1. MoCl4 adsorbed on Mo(321) with an B precoverage of 16.2 nm⁻², 1.11 nm² surface supercell: rev-vdW-DF2 (remark: a pose with a barely broken bond is lower; an adsorbed state may be short-lived; it may split as it lands; the search may have missed a lower arrangement of the layer) shortest bond from adsorbate Mo to surface B 2.14 Å, shortest bond from adsorbate Mo to surface Mo 2.65 Å, shortest bond from adsorbate Cl to surface Mo 2.42 Å, shortest bond from adsorbate Cl to surface B 1.91 Å, longest Mo-Cl bond length within the adsorbate 2.47 Å